Calculated properties

compound  space group  case  method  remark  result
ordered ZnGa0.5Al0.5  C2/m  -  r2SCAN-L  doubtful: it includes the strain energy of another functional's geometry  formation enthalpy 0.1 eV per atom
AlCuTi2  Pmmm  +3% equibiaxial strain in (001)  PET-OMat-S (machine-learned potential)  -  energy relative to the unstrained structure 17.10 meV atom⁻¹; average in-plane stress (tensile positive) 5.690 GPa
potassium tetratitanate  C2/m  -  PBEsol  -  average volume per atom 13 A^3/atom
Pb4Au3Ba2As  P-4m2  -  r²SCAN  -  bulk modulus K 51 GPa